DFT results

rev-vdW-DF2 gives the band of the bend of OH bonded to Hf and Si (one mode per cell) at the reacting site after the step O-H* + Hf(NEtMe)4 → O-Hf(NEtMe)3* + HNEtMe on hydroxylated α-cristobalite SiO₂(101) (single silanols, 4.9 OH/nm²) (cell area 1.6 nm²) (remark: such values missed their lab check in r2SCAN+rVV10; the product may have lower forms) a harmonic vibrational wavenumber ν̃ of 906 cm⁻¹. r2SCAN meta-GGA predicts that an O atom (bonded to 1 In, 1 Ga and 1 Zn; 3.17 Å from the defect) at an O vacancy (charge 0; the missing O was bonded to 1 In, 1 Ga and 1 Zn; nearest metals Zn at 1.6 Å, Ga at 1.9 Å, In at 1.9 Å, Ga at 2.6 Å and Ga at 3.0 Å) in amorphous InGaZnO₄ (a-InGaZnO₄) (remark: such values missed their lab check; a learned potential made the glass) has a C_Q(¹⁷O) of 5.15 MHz and an electric-field-gradient (EFG) asymmetry η of 0.88. r²SCAN+rVV10 gives initially bare amorphous HfO2, after replacing 2.5 O per nm² by 2 F each (1.20 nm² cell) (remark: a rebuilt layer, which a real surface needn't reach; one patch of a glass that a learned potential made) a mean net atomic charge (Bader) before modification, surface Hf that gains 1 added F neighbors of 2.67 e, a q_Hf from Bader analysis, averaged over surface Hf with 1 bonded added F, after modification of 2.73 e, an initial mean bond distance to back-bonded O neighbours, intact bonds, for surface Hf that takes up 1 added F of 2.148 Å and an avg. Hf-O back bond length, modified surface, intact bonds, surface Hf with 1 added F of 2.140 Å. RPBE//rev-vdW-DF2 predicts that the surface reaction CHCHCHC(ads) + O(ads) → CCHCHC(ads) + OH(ads) on Ru(101̄1) (remark: not checked against measurements) has a ΔEr (each adsorbed species calculated separately) of 0.22 eV.